First-principles data

Formula, Case, Theory, Total spin-up minus spin-down population of the Nb atoms [electrons], Total spin-up minus spin-down population of the O atoms [electrons], Total spin-up minus spin-down population of the Y atoms [electrons], Total spin-up minus spin-down population of the Zr atoms [electrons]
monoclinic zirconium dioxide, "Nb incorporated on the Zr sublattice complexed with Y incorporated on the Zr sublattice (NbZr–YZr), charge +1, spin 1/2, about C1 symmetry", PBEsol on HSE06 geometries, 0.00, 1.06, 0.00, -0.05